First-principles data

With r²SCAN+rVV10, we obtain for Ge2TeSe4S2 (space group C2) (-3% uniaxial strain along [010]) a lattice constant a of 6.385 Å, a lattice constant b of 10.68 Å, a lattice constant c of 6.247 Å, a density of 5.090 g/cm³, a mean distance to the nearest neighbour of 2.499 Å and a shortest distance from Se to its first shell of neighbours of 2.536 Å.